WC run on NaAuO (P4/mmm, #123) finished: formation energy from the elements = -0.72 eV per atom
rev-vdW-DF2 run on HfSSe (P3m1, #156) finished: mean atomic volume = 23.2 Å³/atom
DFT-PBE run on Hf5N5O2 (C2/m, #12), biaxial ε_∥ = -1.6%, (001) plane finished: mean atomic volume = 11.5 Å³/atom
PET-OMat-S (machine-learned potential) run on TiSTe, sheet, -1.5% in-plane uniaxial strain perpendicular to the shortest lattice vector finished: strain energy E_s = 1.376 meV/atom, uniaxial stress (tension positive) = -0.816 N/m